{"compound": "Sr2Pd2FeRuGe4", "space_group": "C222", "method": "PBEsol", "average bond length from Fe to its 4 closest atoms [angstrom]": 2.396}